DFT results

| compound | case | theory | remark | result |
|---|---|---|---|---|
| fcc Rh(111) dosed at random with O to 8.0 atoms/nm² and then annealed | mean of 2 samples, 100 Å² surface cell | DFT-r2SCAN | - | mean Rh-O bond length between added atoms and substrate 1.98 Å |
| [Si(C<sub>2</sub>H<sub>4</sub>NO<sub>2</sub>)(OH)<sub>3</sub>](aq) + C<sub>2</sub>H<sub>5</sub>NO<sub>2</sub>(aq) = [Si(C<sub>2</sub>H<sub>4</sub>NO<sub>2</sub>)<sub>2</sub>(OH)<sub>2</sub>](aq) + H<sub>2</sub>O | ligand, in any protonation state: glycinate | DLPNO-CCSD(T)/CBS//B3LYP-D4 plus ωB97M-V/SMD solvation with no outer waters | not checked against measurements, and ωB97M-V/SMD's mean absolute error on binding constants is 8.1 log units | log K at 25 °C 1.2 |
| pair of neutral N and Ge atoms in vacuum | lowest electronic state found, spin-unrestricted | scalar-relativistic r²SCAN | - | ⟨S²⟩ at 0.4 Å 0.75; ⟨S²⟩ at 0.45 Å 0.75; ⟨S²⟩ at 0.5 Å 0.75; ⟨S²⟩ at 0.6 Å 0.75; ⟨S²⟩ at 0.7 Å 0.75; ⟨S²⟩ at 0.8 Å 0.75 |
| complexation equilibrium [SnCl<sub>2</sub>(H<sub>2</sub>O)<sub>4</sub>]²⁺ + Cl⁻ ⇌ [SnCl<sub>3</sub>(H<sub>2</sub>O)<sub>3</sub>]⁺ + H<sub>2</sub>O in water | - | ωB97M-V/SMD//B3LYP-D4 with no outer waters | this method missed its lab check; the method's mean absolute error on like measurements is 8.1 log units | log10 of the stability constant at 25 °C 17.6; standard molar Gibbs energy of reaction at 25 °C -100.5 kJ mol⁻¹ |